Calculated properties

CsPtGa2 [R-3m], (0001) surface by r2SCAN+rVV10 => surface energy γ 0.47 J/m^2
Rh4Dy3Ge13(110) surface [Pm-3n] by DFT-r2SCAN => surface energy γ 1.03 J/m^2
ordered In0.3Al0.7Sb(150) surface [Cm] by r2SCAN+rVV10 => surface energy γ 0.61 J/m^2
CuY2LiSe4(012) surface [Pmn21] by DFT-r2SCAN (remark: may be polar) => surface energy γ 0.49 J/m^2